Calculated properties

| crystal | space group | system | functional | result |
|---|---|---|---|---|
| GaAlNP | P3m1 | -3% biaxial strain in the (10-10) plane | PBEsol | minimum optical phonon frequency ω_min at the Γ point (imaginary modes negative) 103.3 cm-1 |
| MgZn3Sb2S | P4/mmm | - | r2SCAN | electronic density of states near the Fermi level (within about 0.2 eV) 0.319 states/eV per atom |
| K2ClBr | No. 123 | at 1.5 GPa | PBE | directionally averaged hole effective mass (harmonic mean) 1.364 m₀ |
| Ni5Pd3Si8 | No. 8 | - | PBE | electronic density of states near the Fermi level (within about 0.4 eV) 0.298 states/eV per atom |